{"compound": "Ta(NtBu)(NEt2)3 adsorbed on bare Pd(111)", "system": "coverage 0.61 per nm², intact", "method": "r2SCAN+rVV10", "remark": "this method missed its lab check", "adsorption energy (negative if bound) [eV]": -3.11}
{"compound": "pyridine adsorbed on hydroxylated α-Al2O3(0001), with 5.1 terminal OH and 5.1 bridging OH per nm²", "system": "coverage 0.73 per nm², intact", "method": "RPBE-D3//r2SCAN+rVV10", "remark": "not checked against measurements; a bond of the surface opens", "adsorption energy (negative if bound) [eV]": -1.21}
{"compound": "CH2CHCH2-precovered Ir(111) (2.9 CH2CHCH2 per nm²) with adsorbed NH3", "system": "1.03 nm² cell", "method": "r2SCAN+rVV10//rev-vdW-DF2", "remark": "the same calculation in rev-vdW-DF2 missed its lab check on clean surfaces", "adsorption energy (negative if bound) [eV]": -0.94, "change in adsorption energy from the clean surface (positive if weaker) [eV]": 0.54}
{"compound": "adsorbed Co(CH2CHCH2)(CO)3 on Si-terminated CoSi2(111) carrying 8.1 pre-adsorbed H per nm²", "system": "1.49 nm² cell", "method": "rev-vdW-DF2", "remark": "this method missed its lab check on clean surfaces; the layer has a lower arrangement that the search missed", "adsorption energy (negative if bound) [eV]": -1.28}